amorphous multicomponent oxide with In, Ga and Zn cations in a mole ratio of 1:3:6, O atom (bonded to 1 In, 1 Ga and 2 Zn; 3.41 Å from the defect) at interstitial H (charge -1; as a hydroxyl; nearest metals Zn at 2.4 Å, Zn at 2.4 Å, Zn at 2.6 Å, Ga at 2.7 Å and Ga at 2.8 Å); LAK on r2SCAN geometries (remark: such values missed their lab check; a learned potential made the glass; metals trap two of the electrons, and in HSE06 such forms are almost never as stable as charge +1; includes a lasting rearrangement of the glass); C_Q (e²qQ/h) of ¹⁷O -3.00 MHz
amorphous InGaZnO4 quenched at 3 K/ps, O atom (bonded to 1 In, 2 Ga and 1 Zn; 3.48 Å from the defect) at interstitial H (charge +1; as a hydroxyl; nearest metals Zn at 2.4 Å, Zn at 2.4 Å, In at 2.5 Å, Ga at 2.6 Å and Ga at 2.9 Å); r2SCAN (remark: such values missed their lab check; a learned potential made the glass; includes a lasting rearrangement of the glass); C_Q (e²qQ/h) of ¹⁷O 2.02 MHz; EFG asymmetry parameter η 0.63
amorphous In-Ga-Zn oxide (In:Ga:Zn = 10:1:1), O atom (bonded to 2 In and 2 Ga at 1.97 to 2.27 Å), defect-free, quenched sample 3; r2SCAN with semicore states (remark: such values missed their lab check; a learned potential made the glass); C_Q (e²qQ/h) of ¹⁷O 1.78 MHz
amorphous In-Ga-Zn oxide (In:Ga:Zn = 5:1:3), O atom (bonded to 4 In; 3.53 Å from the defect) at an O vacancy (charge 0; the missing O was bonded to 2 In and 2 Zn; nearest metals Zn at 1.7 Å, Zn at 1.8 Å, In at 2.4 Å, In at 2.7 Å and Zn at 2.7 Å); r2SCAN (remark: such values missed their lab check; a learned potential made the glass); C_Q (e²qQ/h) of ¹⁷O -1.24 MHz; EFG asymmetry parameter η 0.09
amorphous In-Ga-O with In:Ga = 3:1, O atom (bonded to 4 In at 2.12 to 2.31 Å), quenched structure 4, no defects; LAK on r2SCAN geometries (remark: such values missed their lab check; a learned potential made the glass); C_Q (e²qQ/h) of ¹⁷O 2.08 MHz
amorphous In-Ga-Zn oxide (In:Ga:Zn = 1:3:2), O atom (bonded to 1 In, 2 Ga and 1 Zn; to 2 In and 2 Ga without the defect; 3.39 Å from the defect) at an O vacancy (charge +2; the missing O was bonded to 1 In, 1 Ga and 1 Zn; nearest metals Zn at 2.4 Å, In at 2.5 Å, Ga at 2.8 Å, Zn at 3.1 Å and Zn at 3.3 Å); LAK on r2SCAN geometries (remark: such values missed their lab check; a learned potential made the glass); C_Q (e²qQ/h) of ¹⁷O 2.75 MHz
amorphous In-Ga-Zn oxide (In:Ga:Zn = 1:1:2), O atom (bonded to 2 In, 1 Ga and 1 Zn at 1.90 to 2.25 Å), defect-free, quenched sample 1; LAK on r2SCAN geometries (remark: such values missed their lab check; a learned potential made the glass); C_Q (e²qQ/h) of ¹⁷O 3.87 MHz
amorphous multicomponent oxide with In, Ga and Zn cations in a mole ratio of 3:1:1, O atom (bonded to 3 In and 1 Ga; to 2 In and 1 Ga without the defect; 3.22 Å from the defect) at an O vacancy (charge 0; the missing O was bonded to 3 In and 1 Ga; nearest metals In at 1.7 Å, Ga at 1.7 Å, In at 2.6 Å, In at 2.8 Å and In at 3.5 Å); HSE06 on r2SCAN geometries (remark: such values missed their lab check; a learned potential made the glass); C_Q (e²qQ/h) of ¹⁷O -3.11 MHz